We ran r²SCAN on a neutral V-on-Nb antisite in NbVO5 (C2) (28-atom cell, from the pure elements) (remark: doubtful: it includes the strain energy of another functional's geometry) and found that its formation energy E_f is 2.40 eV.
We ran MS-B86bl on a neutral As vacancy in In3AlAs2Sb2 (Fmm2) (32-atom cell, from the pure elements) (remark: doubtful: it includes the strain energy of another functional's geometry) and found that its formation energy E_f is 2.52 eV.
When a neutral vanadium antisite on the Ir site in TiV2Ir (P4_2/mmc) (relative to the pure elements, supercell of 32 atoms) is calculated with r2SCAN+SOC, the formation energy E_f is 2.60 eV.
We ran r²SCAN on a neutral Hf vacancy (next to 12 Fe, 1 Hf and 3 Mo) in Hf3MoFe8 (Cm) (36-atom cell, from the pure elements) (remark: doubtful) and found that its formation energy E_f is 4.42 eV.
We ran LDA on a Sb_Te^× center (site 1 of 5) in TlGe3SbTe5 (Cm) (relative to the pure elements, supercell of 30 atoms) (remark: doubtful: it includes the strain energy of another functional's geometry) and found that its formation energy E_f is 0.85 eV.
When a V_O^× center (site 3 of 3) in Mg3Zn4O7 (R3) (relative to the pure elements, supercell of 28 atoms) is calculated with r²SCAN, the formation energy E_f is 5.24 eV.
We ran HSE06 on a V_In^× center in Ti9ZnIn2 (P4/mmm) (relative to the pure elements, supercell of 24 atoms) (remark: doubtful: it includes the strain energy of another functional's geometry) and found that its formation energy E_f is 3.79 eV.
When a V_Ba^× center in BaIrGa2 (P6_3/mmc) (relative to the pure elements, supercell of 32 atoms) is calculated with HSE06 (remark: doubtful: it includes the strain energy of another functional's geometry), the formation energy E_f is 2.39 eV.
When a V_Nb^× center in Nb4ZnSi (P4/mcc) (relative to the pure elements, supercell of 24 atoms) is calculated with HSE06 (remark: doubtful: it includes the strain energy of another functional's geometry), the formation energy E_f is 3.55 eV.
We ran PET-OMAD-S (machine-learned potential) on a V_Ga^× center (site 1 of 6) in InGa6P2As5 (Cm) (relative to the pure elements, supercell of 28 atoms) and found that its formation energy E_f is 3.32 eV.
We ran PBEsol on a V_Mo^× center (next to 2 Mo, 4 Ta and 2 W) in Ta3W3Mo2 (Amm2) (relative to the pure elements, supercell of 32 atoms) and found that its formation energy E_f is 4.16 eV.
When a V_Nb^× center (site 1 of 4) in TiNb4TaC6 (P1) (relative to the pure elements, supercell of 36 atoms) is calculated with HSE06 (remark: doubtful: it includes the strain energy of another functional's geometry), the formation energy E_f is 5.43 eV.
We ran r²SCAN on a Sn_Zr^× center in Zr6AuSn (Pm-3) (relative to the pure elements, supercell of 32 atoms) and found that its formation energy E_f is 0.38 eV.
We ran PBEsol on a Vac_C^× center (next to 2 Nb and 4 V) in V2TaNb2C5 (C2/m) (relative to the pure elements, supercell of 30 atoms) and found that its formation energy E_f is -0.31 eV.
We ran r²SCAN on a Ge_Ni^× center in Y2NiGe3 (P6/mmm) (relative to the pure elements, supercell of 24 atoms) (remark: doubtful) and found that its formation energy E_f is 2.05 eV.
We ran r2SCAN+D3(BJ) on a neutral Cd interstitial in Cd3Zn2S5 (Imm2) (30-atom cell, from the pure elements) and found that its formation energy E_f is 3.46 eV.